## slab model of the orthorhombic Pca21 Hf0.5Zr0.5O2 (010) surface (free-standing, 6 cation layers), polar axis c, Hf and Zr in alternate planes, 2×1 cell, bare, doped with 2 Y for Hf and 1 O vacancy per 53 Å² cell, dopants in the outermost cation layer
one-shot HSE06 on r2SCAN+rVV10 orbitals and geometries results
remark: the same calculation in r2SCAN+rVV10 missed its lab check; includes a rearrangement of a face with the dopants in the middle
Y seg. energy vs. mid-slab position (favourable when negative): 0.156 eV per Y

## a free-standing (001) film of 6 cation layers cut from antipolar orthorhombic (Pbca) HfO2, indexed on a 10.0 × 5.2 × 5.0 Å cell, bare, doped with 2 Y for Hf and 1 O vacancy per 52 Å² cell, dopants in the second cation layer
LDA on r2SCAN+rVV10 geometries results
remark: the same calculation in r2SCAN+rVV10 missed its lab check; includes a lasting rearrangement of the host; includes a move of the O vacancy to the surface; includes a rearrangement of a face with the dopants in the middle
Y seg. energy vs. mid-slab position (favourable when negative): -0.288 eV per Y